Computed values

Q: What does transition-state theory on rev-vdW-DF2 with r2SCAN+rVV10's prefactor give for a lone F ad-atom directly on NiAl(110), with no layer in between (remark: the same calculation in r2SCAN+rVV10 missed its lab check on barriers; only a scale, as the barrier is under 3 kT)?
A: The k_hop per path along the easiest direction (T = 100 °C) is 1.5e+11 s⁻¹, the k_hop per path along the easiest direction (T = 250 °C) is 3.3e+11 s⁻¹ and the k_hop per path along the easiest direction (T = 400 °C) is 5.2e+11 s⁻¹.

Task: estimate the rev-vdW-DF2 result for the reaction cyclo[CH(SiCl3)CHCHCHCH]* → (Cp)* + SiCl3* on Si-terminated ZrSi2(021) (axes c < a < b).
Answer: Si-C separation at the saddle point for the dissociating bond 2.49 Å, imaginary frequency of the transition state (magnitude, rigid slab) 147 cm-1, Bader charge on the adsorbate in the transition state (net) -1.15 e and zero-point vibrational energy correction to the forward reaction barrier -0.08 eV